First-principles data

DFT-r2SCAN gives TmYO2CN2 (P3m1) an energy separation between the two highest valence bands of 0.00 eV. r2SCAN shifted to the HSE06 gap predicts that AuNd4LiO8 (Cmmm) has a zero-frequency electronic refractive index of 2.08, a high-frequency dielectric constant of 4.31, a refractive index at 589 nm of 2.12, a long-wavelength birefringence of 0.164, a 589 nm birefringence of 0.185 and an Abbe number (ν_d) of 33. r2SCAN+rVV10 gives PaScPb2S6 (R3) a m_e* of 18.00 m0. DFT-r2SCAN predicts that Sn3Rh2Zr3 (P-62m) has a real part ε_1 of the complex permittivity for 633 nm light of 2.5 and an imaginary part of the dielectric function at 633 nm of 20. r2SCAN+U gives CeU3O8 (Cmmm) a calculated insulating-spin bandgap of 3.87 eV. DFT-r2SCAN gives NiCo3 (R-3m) a worst-axis ρ_0λ of 9.53 ×10⁻¹⁶ Ω m² and a current spin polarisation P of 51 %. DFT-r2SCAN predicts that AuV4GeC2 (P-6m2) has a second-order elastic constant C11 of 311 GPa, a second-order elastic constant C12 of 135 GPa, a second-order elastic constant C13 of 151 GPa, a second-order elastic constant C33 of 319 GPa and a second-order elastic constant C44 of 91.2 GPa. r2SCAN+rVV10 predicts that the 119Sn Mössbauer spectrum of SrSnTe2 (P21/c) has a δ(Sn) relative to CaSnO3 or SnO2 of 3.48 mm/s, a Sn Mössbauer ΔE_Q of 0.21 mm/s, a principal EFG component V_zz at the Sn site of -2.41 ×10²¹ V/m² and an asymmetry parameter of the electric field gradient at Sn of 0.63. DFT-r2SCAN predicts that BiAg4F8 (R-3m) has a formation energy per atom of -1.5 eV/atom. r2SCAN+rVV10 gives PaSn2Br8 (C2/m) a ΔE_hull of 60 meV atom⁻¹, a cohesive energy of 3.49 eV/atom, a ρ_calc of 4.75 g/cm^3 and a spin-orbit-corrected formation energy per atom of -1.154 eV/atom. r2SCAN+U shifted to the HSE06 gap predicts that VSr2F6 (P21/c) has a refractive index at 589 nm at 12° to the c axis of 1.50, a refractive index for 589 nm light polarised at an angle of 45° to the a-axis of 1.52 and a n_b(589 nm) of 1.52. r2SCAN+rVV10 predicts that Au3MnTe4 (P-43m) has a free-carrier plasma frequency of 3.44 eV, a Fermi velocity v_F (rms) of 5.54 ×10⁵ m/s and a ρ·λ of 24.9 ×10⁻¹⁶ Ω m². DFT-r2SCAN predicts that Bi2PtRh (Pm) has a C_abs/V of a small sphere in water (400–700 nm) of 12 μm²/μm³ and a C_abs/V of a small sphere in water (700–1350 nm) of 3.4 μm²/μm³. DFT-r2SCAN gives AlZnSc (P-6m2) a worst-axis ρ_0λ of 12.4 ×10⁻¹⁶ Ω m². DFT-r2SCAN gives BiCo5Y12 (Immm) a g(E_F) of 0.53 per eV per atom. DFT-r2SCAN predicts that Ga2Mn2Mg (P4/mbm) has a formation energy per atom of -0.2 eV/atom.